Calculated properties

Crystal  Case  Theory  Remark  Standard half-cell reduction potential versus SHE [V]
aqueous half-reaction [Ni(OH)(H2O)5]²⁺ + e⁻ ⇌ [Ni(OH)(H2O)5]⁺  -  LC-ωPBE-D3(BJ)/SMD//B3LYP-D4 with no outer waters and a literature proton hydration energy  the same calculation in ωB97M-V/SMD missed its lab check; the method's mean absolute error on like measurements is 0.44 V; a ligand is largely a radical, so the oxidation state is only formal  2.16
aqueous half-reaction [VO(OH)2(H2O)2] + H2O + H⁺ + e⁻ ⇌ [V(OH)3(H2O)3]  -  ωB97M-V/SMD//B3LYP-D4 with no outer waters  this method missed its lab check; the method's mean absolute error on like measurements is 0.49 V  0.25
the aqueous half-reaction [Ru(OH)5(H2O)]⁻ + H⁺ + e⁻ ⇌ [Ru(OH)4(H2O)2]⁻  -  ωB97M-V/C-PCM//B3LYP-D4 with no outer waters  the same calculation in ωB97M-V/SMD missed its lab check  0.38
half-reaction [VOCl(OH)(H₂O)₃]⁺(aq) + H⁺(aq) + e⁻ → [VOCl(H₂O)₄]⁺(aq)  -  ωB97M-V/SMD//B3LYP-D4 with no outer waters  this method missed its lab check; the method's mean absolute error on like measurements is 0.49 V  1.65
half-reaction [Mn(OH)₂(H₂O)₄]⁺(aq) + H⁺(aq) + e⁻ → [Mn(OH)(H₂O)₅]⁺(aq)  -  PBE0-D3(BJ)/SMD//B3LYP-D4 with no outer waters  the same calculation in ωB97M-V/SMD missed its lab check; the method's mean absolute error on like measurements is 0.38 V  1.07
[Mn(HO₂)₂(H₂O)₄]⁺(aq)/[Mn(HO₂)₂(H₂O)₄](aq) half-cell  ligand, in any protonation state: peroxide  PBE0-D3(BJ)/SMD//B3LYP-D4 with no outer waters and a literature proton hydration energy  the same calculation in ωB97M-V/SMD missed its lab check; the method's mean absolute error on like measurements is 0.38 V  0.19
aqueous half-reaction [MoOF(OH)2(H2O)2] + e⁻ ⇌ [MoF(OH)4(H2O)]⁻  -  ωB97M-V/SMD//B3LYP-D4 with 12 explicit outer waters  the method's mean absolute error on like measurements is 0.19 V  -0.64
the aqueous half-reaction [Cu(C3H3NS)(H2O)5]²⁺ + e⁻ ⇌ [Cu(C3H3NS)(H2O)3]⁺ + 2 H2O  ligand, in any protonation state: thiazole  PBE0-D3(BJ)/SMD//B3LYP-D4 with 12 explicit outer waters  the method's mean absolute error on like measurements is 0.19 V  0.49